When a substitutional As impurity at the N site in trigonal In6NP5 [P3m1, No. 156] (1 in every 4 substituted) is calculated with PBEsol, the theoretical gap between filled and empty levels is 0.000 eV.
When orthorhombic Cr3CN (110) [Cmcm, No. 63] (7.9-Å-thick slab) is calculated with r²SCAN, the work function is 4.17 eV.
We ran LDA on tetragonal ScNbCo2 (110) [P4/mmm, No. 123] (6.4-Å-thick slab) and found that its magnetic moment is 0.04 μB/atom.
We ran GAM on the (001) surface of Ti2NbPt3 [Imma] (17.7 Å film) and found that its work function is 4.11 eV.
In experiments on bulk Hf2Ni (C16, I4/mcm), the band gap is 0 eV (a metal, no gap). We ran HSE06 on tetragonal Hf2Ni (101) [I4/mcm, No. 140] (10.0-Å-thick slab) and found that its theoretical band gap is 0.00 eV.
When a neutral Ir vacancy (site 2 of 3) in FeIr5 [Cmmm] (48-atom cell) is calculated with mBEEF, the density of states within about 0.4 eV of the Fermi level is 0.986 states/eV per atom, the spin polarisation near the Fermi level is 2.31 %, the net spin moment of the cell is 0.774 μB and the largest spin moment on one atom is 3.281 μB.
When the (010) surface of K2PbSSe [P21/m] (6.5 Å film) is calculated with r²SCAN, the surface energy is 0.25 J/m2.
We ran HSE06 on the (100) surface of tetragonal ScNi2B2C (scandium nickel borocarbide) [I4/mmm, No. 139] (5.0-Å-thick slab) (remark: doubtful: it includes the strain energy of another functional's geometry) and found that its surface energy is 2.48 J/m2.